DFT results

With harmonic transition-state theory on rev-vdW-DF2, we obtain for the reaction Ru(CH3)Cp(CO)2* → Ru(CH2)Cp(CO)2* + H* on Ru(0001) (remark: this method missed its lab check on barriers; it probably has a faster way to split) a log10(k_1/s⁻¹), forward step, T = 200 °C of 10.5, a log10(k_1/s⁻¹), forward step, T = 300 °C of 10.9, a log10(k_1/s⁻¹), forward step, T = 400 °C of 11.1, a lg(k_rev/s⁻¹) at 300 °C, site-normalised, unit coverages of 4.1 and a common logarithm of the reaction probability per molecule striking the surface from the gas at 300 °C of 0.0.
Calculations on dissociation of surface-bound cyclo[CCHCHCHCHCH] into cyclo[CCCHCHCHCH]* and H* on Al3Ti(110) terminated by Al with harmonic transition-state theory on RPBE//rev-vdW-DF2 yield a log10(k_1/s⁻¹), forward step, T = 200 °C of 2.0, a log10(k_1/s⁻¹), forward step, T = 300 °C of 3.9, a log10(k_1/s⁻¹), forward step, T = 400 °C of 5.2 and a lg(k_rev/s⁻¹) at 300 °C, site-normalised, unit coverages of 9.8.
Calculations on the surface reaction CH3CHOH_ads → CH3CHO_ads + H_ads on single-crystal Co(0001) with harmonic transition-state theory on RPBE//rev-vdW-DF2 yield a log10(k_1/s⁻¹), forward step, T = 200 °C of 7.5, a log10(k_1/s⁻¹), forward step, T = 300 °C of 8.6, a log10(k_1/s⁻¹), forward step, T = 400 °C of 9.4 and a lg(k_rev/s⁻¹) at 300 °C, site-normalised, unit coverages of 3.0.
Calculations on the reaction SiCl2I* → SiCl2* + I* on Co/Si-terminated CoSi(100) with harmonic transition-state theory on RPBE//rev-vdW-DF2 yield a log10(k_1/s⁻¹), forward step, T = 200 °C of 10.8, a log10(k_1/s⁻¹), forward step, T = 300 °C of 11.3, a log10(k_1/s⁻¹), forward step, T = 400 °C of 11.7 and a lg(k_rev/s⁻¹) at 300 °C, site-normalised, unit coverages of 13.1.
With harmonic transition-state theory on r²SCAN+rVV10//rev-vdW-DF2, we obtain for the reaction MoO2(C2H5)Br* → MoO2(C2H4)Br* + H* on Mo(110) (remark: the same calculation in rev-vdW-DF2 missed its lab check on barriers) a log10(k_1/s⁻¹), forward step, T = 200 °C of 7.9, a log10(k_1/s⁻¹), forward step, T = 300 °C of 8.7, a log10(k_1/s⁻¹), forward step, T = 400 °C of 9.3 and a lg(k_rev/s⁻¹) at 300 °C, site-normalised, unit coverages of 2.1.
With harmonic transition-state theory on optB88-vdW//rev-vdW-DF2, we obtain for splitting of chemisorbed SiI2 into adsorbed SiI and an iodine adatom on Si-terminated TaSi2(10-12) (remark: the same calculation in rev-vdW-DF2 missed its lab check on barriers) a log10(k_1/s⁻¹), forward step, T = 200 °C of 12.4, a log10(k_1/s⁻¹), forward step, T = 300 °C of 12.5, a log10(k_1/s⁻¹), forward step, T = 400 °C of 12.5 and a common logarithm of the reaction probability per molecule striking the surface from the gas at 300 °C of 0.0.
With harmonic transition-state theory on optB88-vdW//rev-vdW-DF2, we obtain for the reaction BC* → B* + C* on Al/Co-terminated CoAl(110) (remark: the same calculation in rev-vdW-DF2 missed its lab check on barriers; the saddle has no imaginary mode on a rigid slab) a log10(k_1/s⁻¹), forward step, T = 200 °C of 4.2, a log10(k_1/s⁻¹), forward step, T = 300 °C of 5.7, a log10(k_1/s⁻¹), forward step, T = 400 °C of 6.8 and a lg(k_rev/s⁻¹) at 300 °C, site-normalised, unit coverages of 1.3.
Calculations on the reaction RuCl4* + H* → RuCl3* + HCl* on Ru/Si-terminated CsCl-type RuSi(110) with harmonic transition-state theory on r²SCAN+rVV10//rev-vdW-DF2 (remark: the same calculation in rev-vdW-DF2 missed its lab check on barriers; only an estimate, as no saddle converged) yield a log10 k_fwd (s⁻¹ per site, unit coverages) at 200 °C of 1.3, a log10 k_fwd (s⁻¹ per site, unit coverages) at 300 °C of 3.5, a log10 k_fwd (s⁻¹ per site, unit coverages) at 400 °C of 5.1 and a lg(k_rev/s⁻¹) at 300 °C, site-normalised, unit coverages of 9.7.
Calculations on hfac* + HCOOH* → Hhfac* + HCOO* on Rh(211) (Hhfac: hexafluoroacetylacetone (enol), hfac: hexafluoroacetylacetonate) with harmonic transition-state theory on r²SCAN+rVV10//rev-vdW-DF2 (remark: the same calculation in rev-vdW-DF2 missed its lab check on barriers; the slab's lower magnetic state isn't used) yield a log10 k_fwd (s⁻¹ per site, unit coverages) at 200 °C of 10.5, a log10 k_fwd (s⁻¹ per site, unit coverages) at 300 °C of 10.8, a log10 k_fwd (s⁻¹ per site, unit coverages) at 400 °C of 11.0 and a lg(k_rev/s⁻¹) at 300 °C, site-normalised, unit coverages of 5.5.
Calculations on the surface reaction SiH3OH_ads → SiH2OH_ads + H_ads on single-crystal W(110) with harmonic transition-state theory on r²SCAN+rVV10//rev-vdW-DF2 (remark: the same calculation in rev-vdW-DF2 missed its lab check on barriers; it probably has a faster way to split) yield a log10(k_1/s⁻¹), forward step, T = 200 °C of 12.9, a log10(k_1/s⁻¹), forward step, T = 300 °C of 12.9, a log10(k_1/s⁻¹), forward step, T = 400 °C of 13.0, a lg(k_rev/s⁻¹) at 300 °C, site-normalised, unit coverages of 9.1 and a common logarithm of the reaction probability per molecule striking the surface from the gas at 300 °C of 0.0.
Calculations on the carbon-depositing step CHCHC* → C2H2* + C* on mixed nickel/silicon-terminated NiSi(111) with harmonic transition-state theory on optB88-vdW//rev-vdW-DF2 (remark: the same calculation in rev-vdW-DF2 missed its lab check on barriers; the surface itself rearranges; a much lower path may exist) yield a log10(k_1/s⁻¹), forward step, T = 200 °C of -5.6, a log10(k_1/s⁻¹), forward step, T = 300 °C of -2.3, a log10(k_1/s⁻¹), forward step, T = 400 °C of 0.0 and a lg(k_rev/s⁻¹) at 300 °C, site-normalised, unit coverages of 0.3.
Calculations on CHC* → C2* + H* on Al/Ir-terminated IrAl(110) with harmonic transition-state theory on RPBE//rev-vdW-DF2 yield a log10(k_1/s⁻¹), forward step, T = 200 °C of 2.3, a log10(k_1/s⁻¹), forward step, T = 300 °C of 4.2, a log10(k_1/s⁻¹), forward step, T = 400 °C of 5.6 and a lg(k_rev/s⁻¹) at 300 °C, site-normalised, unit coverages of 3.7.
Calculations on the SiH3CH2CHCH2* → CH2CHCH2* + SiH3* reaction on silicon-terminated PtSi(011) (axes b < a < c) with harmonic transition-state theory on rev-vdW-DF2 (remark: this method missed its lab check on barriers) yield a log10(k_1/s⁻¹), forward step, T = 200 °C of 2.3, a log10(k_1/s⁻¹), forward step, T = 300 °C of 4.2, a log10(k_1/s⁻¹), forward step, T = 400 °C of 5.6, a lg(k_rev/s⁻¹) at 300 °C, site-normalised, unit coverages of -0.9 and a common logarithm of the reaction probability per molecule striking the surface from the gas at 300 °C of -0.2.
With harmonic transition-state theory on RPBE//rev-vdW-DF2, we obtain for the reaction SiHCl* → SiH* + Cl* on Si-terminated tetragonal MoSi2(112) a log10(k_1/s⁻¹), forward step, T = 200 °C of 9.5, a log10(k_1/s⁻¹), forward step, T = 300 °C of 10.0 and a log10(k_1/s⁻¹), forward step, T = 400 °C of 10.4.
Calculations on TiBr3_ad → TiBr2_ad + Br_ad on TiSi2(021) (C49 phase, Si termination, axes b > c > a) with harmonic transition-state theory on rev-vdW-DF2 (remark: this method missed its lab check on barriers; the surface itself rearranges) yield a log10(k_1/s⁻¹), forward step, T = 200 °C of 7.9, a log10(k_1/s⁻¹), forward step, T = 300 °C of 8.8 and a log10(k_1/s⁻¹), forward step, T = 400 °C of 9.4.
Calculations on the reaction AlCl* → Al* + Cl* on Al/Ni-terminated NiAl(110) precovered with 10.7 O per nm² (0.94 nm² cell) with harmonic transition-state theory on rev-vdW-DF2 (remark: this method missed its lab check on clean surfaces' barriers; the surface itself rearranges; only an estimate, as no saddle converged) yield a log10(k_1/s⁻¹), forward step, T = 200 °C of -1.8, a log10(k_1/s⁻¹), forward step, T = 300 °C of 0.7, a log10(k_1/s⁻¹), forward step, T = 400 °C of 2.6 and a lg(k_rev/s⁻¹) at 300 °C, site-normalised, unit coverages of 13.1.
With harmonic transition-state theory on optB88-vdW//rev-vdW-DF2, we obtain for the surface reaction Hf(NH3)I3(ads) → Hf(NH2)(HI)I2(ads) on HfN(100) with Hf/N termination (remark: the same calculation in rev-vdW-DF2 missed its lab check on barriers; the program warned about an electronic state) a log10(k_1/s⁻¹), forward step, T = 200 °C of -2.2, a log10(k_1/s⁻¹), forward step, T = 300 °C of 0.5, a log10(k_1/s⁻¹), forward step, T = 400 °C of 2.4 and a log10 of the reverse rate coefficient in s⁻¹ at 300 °C of 6.5.
With harmonic transition-state theory on r²SCAN+rVV10//rev-vdW-DF2, we obtain for the reaction Ta(Cp)* → Ta(cyclo[CCHCHCHCH])* + H* on Al-terminated Al3Ta(110) (remark: the same calculation in rev-vdW-DF2 missed its lab check on barriers) a log10(k_1/s⁻¹), forward step, T = 200 °C of -6.0, a log10(k_1/s⁻¹), forward step, T = 300 °C of -2.8, a log10(k_1/s⁻¹), forward step, T = 400 °C of -0.5 and a lg(k_rev/s⁻¹) at 300 °C, site-normalised, unit coverages of 5.0.
Calculations on the dissociation of adsorbed MoO2N into adsorbed MoO2 and N on Mo/N-terminated β-Mo2N(001) with harmonic transition-state theory on RPBE//rev-vdW-DF2 yield a log10(k_1/s⁻¹), forward step, T = 200 °C of 3.2, a log10(k_1/s⁻¹), forward step, T = 300 °C of 5.0, a log10(k_1/s⁻¹), forward step, T = 400 °C of 6.2 and a lg(k_rev/s⁻¹) at 300 °C, site-normalised, unit coverages of 1.2.
With harmonic transition-state theory on RPBE//rev-vdW-DF2, we obtain for splitting of chemisorbed CH3CH2C into adsorbed CH3CHC and a hydrogen adatom on Al-terminated RuAl(100) a log10(k_1/s⁻¹), forward step, T = 200 °C of 7.0, a log10(k_1/s⁻¹), forward step, T = 300 °C of 8.1, a log10(k_1/s⁻¹), forward step, T = 400 °C of 8.8 and a lg(k_rev/s⁻¹) at 300 °C, site-normalised, unit coverages of 7.6.
Calculations on the elementary step AlH3Cl* + TiCl3* → TiHCl3* + AlH2Cl* on the Al-terminated (110) surface of γ-TiAl with harmonic transition-state theory on rev-vdW-DF2 (remark: this method missed its lab check on barriers; a bond is so stretched that an adsorbate may be little more than its pieces) yield a log10 k_fwd (s⁻¹ per site, unit coverages) at 200 °C of 11.7, a log10 k_fwd (s⁻¹ per site, unit coverages) at 300 °C of 11.9, a log10 k_fwd (s⁻¹ per site, unit coverages) at 400 °C of 12.0 and a lg(k_rev/s⁻¹) at 300 °C, site-normalised, unit coverages of 10.3.
Calculations on the reaction Ti(cyclo[CCHCHCHCH])(Cp)* → Ti(Cp)* + cyclo[CCHCHCHCH]* on Si-terminated TiSi(210) (axes b < c < a) with harmonic transition-state theory on RPBE//rev-vdW-DF2 yield a log10(k_1/s⁻¹), forward step, T = 200 °C of 9.0, a log10(k_1/s⁻¹), forward step, T = 300 °C of 9.6, a log10(k_1/s⁻¹), forward step, T = 400 °C of 10.1 and a lg(k_rev/s⁻¹) at 300 °C, site-normalised, unit coverages of 9.2.
Calculations on the reaction cyclo[CH2CH2CH2CH2CH]* → cyclo[CH2CH2CH2CHCH]* + H* on Al/Rh-terminated RhAl(110) with harmonic transition-state theory on rev-vdW-DF2 (remark: this method missed its lab check on barriers) yield a log10(k_1/s⁻¹), forward step, T = 200 °C of 9.9, a log10(k_1/s⁻¹), forward step, T = 300 °C of 10.5, a log10(k_1/s⁻¹), forward step, T = 400 °C of 10.8 and a lg(k_rev/s⁻¹) at 300 °C, site-normalised, unit coverages of 3.8.
With harmonic transition-state theory on r²SCAN+rVV10//rev-vdW-DF2, we obtain for the surface reaction CH3CH2CH3* → CH3CH2CH2* + H* on the Si-terminated IrSi(011) surface (axes b < a < c) (remark: the same calculation in rev-vdW-DF2 missed its lab check on barriers) a log10(k_1/s⁻¹), forward step, T = 200 °C of 3.1, a log10(k_1/s⁻¹), forward step, T = 300 °C of 4.6, a log10(k_1/s⁻¹), forward step, T = 400 °C of 5.6, a lg(k_rev/s⁻¹) at 300 °C, site-normalised, unit coverages of -0.6 and a common logarithm of the reaction probability per molecule striking the surface from the gas at 300 °C of -7.2.
With harmonic transition-state theory on rev-vdW-DF2, we obtain for the reaction H2* + F* → HF* + H* on Si/Ti-terminated Ti5Si3(0001) (remark: this method missed its lab check on barriers; the program warned about an electronic state; a much lower path may exist) a log10 k_fwd (s⁻¹ per site, unit coverages) at 200 °C of -17.0, a log10 k_fwd (s⁻¹ per site, unit coverages) at 300 °C of -11.8, a log10 k_fwd (s⁻¹ per site, unit coverages) at 400 °C of -8.2 and a lg(k_rev/s⁻¹) at 300 °C, site-normalised, unit coverages of -2.2.
With harmonic transition-state theory on RPBE//rev-vdW-DF2, we obtain for MoCl* dissociation to Mo* and Cl* on the Si-terminated Mo5Si3(110) surface a log10(k_1/s⁻¹), forward step, T = 200 °C of -4.8, a log10(k_1/s⁻¹), forward step, T = 300 °C of -1.8, a log10(k_1/s⁻¹), forward step, T = 400 °C of 0.2 and a lg(k_rev/s⁻¹) at 300 °C, site-normalised, unit coverages of 5.8.
Calculations on splitting of chemisorbed CNH2 into adsorbed CNH and a hydrogen adatom on Si-terminated Mo3Si(110) with harmonic transition-state theory on optB88-vdW//rev-vdW-DF2 (remark: the same calculation in rev-vdW-DF2 missed its lab check on barriers) yield a log10(k_1/s⁻¹), forward step, T = 200 °C of 3.4, a log10(k_1/s⁻¹), forward step, T = 300 °C of 5.2, a log10(k_1/s⁻¹), forward step, T = 400 °C of 6.4 and a lg(k_rev/s⁻¹) at 300 °C, site-normalised, unit coverages of 5.8.
Calculations on the SiHF2* → SiF2* + H* step on the Ni-terminated δ-Ni2Si(100) slab (axes b < a < c) with harmonic transition-state theory on optB88-vdW//rev-vdW-DF2 (remark: the same calculation in rev-vdW-DF2 missed its lab check on barriers) yield a log10(k_1/s⁻¹), forward step, T = 200 °C of 10.1, a log10(k_1/s⁻¹), forward step, T = 300 °C of 10.8 and a log10(k_1/s⁻¹), forward step, T = 400 °C of 11.3.
Calculations on the reaction SiCH3* → CH3* + Si* on Cu(111) with harmonic transition-state theory on rev-vdW-DF2 (remark: this method missed its lab check on barriers) yield a log10(k_1/s⁻¹), forward step, T = 200 °C of -3.1, a log10(k_1/s⁻¹), forward step, T = 300 °C of -0.3, a log10(k_1/s⁻¹), forward step, T = 400 °C of 1.6 and a lg(k_rev/s⁻¹) at 300 °C, site-normalised, unit coverages of 9.8.
With harmonic transition-state theory on r²SCAN+rVV10//rev-vdW-DF2, we obtain for the CH3N(C)CH2CN(CH3)CH3* + O* → CH3N(C)CH2CN(CH2)CH3* + OH* step on the (111) surface of Ni (remark: the same calculation in rev-vdW-DF2 missed its lab check on barriers) a log10 k_fwd (s⁻¹ per site, unit coverages) at 200 °C of 1.3, a log10 k_fwd (s⁻¹ per site, unit coverages) at 300 °C of 3.5, a log10 k_fwd (s⁻¹ per site, unit coverages) at 400 °C of 5.1 and a lg(k_rev/s⁻¹) at 300 °C, site-normalised, unit coverages of 3.1.